(010) monoclinic Y2ScInN4 surface (Cm, no. 8), 6.8 Å slab | GGA-PBE | CBM depth below vacuum: 3.05 eV
(010) orthorhombic tantalum(V) oxide surface (Pmmn, no. 59), 19.7 Å slab | r²SCAN | CBM depth below vacuum: 4.45 eV [measured: Ta2O5 (phase not stated): electron affinity 3.2 eV]
Bi2SSeTe (R3m), sheet, 2 layers | RPBE+D3 (remark: doubtful) | CBM depth below vacuum: 5.29 eV
InCl, (001) film, about 9 Å thick, with Au for the outermost In | HSE | CBM depth below vacuum: 3.26 eV
Bi4Se5Te (C2/m), sheet, 2 layers | LDA | CBM depth below vacuum: 5.34 eV
(11-20) trigonal ScInGaN3 surface (P3m1, no. 156), 6.3 Å slab | GGA-PBEsol | CBM depth below vacuum: 4.54 eV
Si2N2O (Cmc21), (010) surface, 8.2 Å film | LDA | CBM depth below vacuum: 3.80 eV
(010) monoclinic GeSn2N4 surface (P21/m, no. 11), 6.6 Å slab | GGA-PBEsol | CBM depth below vacuum: 5.46 eV
(010) monoclinic hafnium zirconate surface (Pc, no. 7), 10.5 Å slab | PBE0@PBE | CBM depth below vacuum: 2.26 eV
monoclinic BiSbSe2Te (C2/m, no. 12), sheet, layer count 1 | PBE+D3(BJ) | CBM depth below vacuum: 4.67 eV
(010) monoclinic Ga3AlN4 surface (Cm, no. 8), 6.3 Å slab | GGA-PBE | CBM depth below vacuum: 3.63 eV
(11-20) trigonal B3N2P surface (P3m1, no. 156), 6.9 Å slab | GGA-PBEsol | CBM depth below vacuum: 4.70 eV
(100) tetragonal In4GaPAs4 surface (I-4m2, no. 119), 8.4 Å slab | GGA-PBEsol | CBM depth below vacuum: 4.06 eV
(11-20) rhombohedral In2PSb surface (R3m, no. 160), 4.4 Å slab | GGA-PBE | CBM depth below vacuum: 3.64 eV
(110) tetragonal silicon(IV) sulfide surface, 12.0 Å slab | HSE06@PBE | CBM depth below vacuum: 3.95 eV
(110) CsCl-type caesium bromide surface, 15.0 Å slab | HSE06@PBE | CBM depth below vacuum: 0.99 eV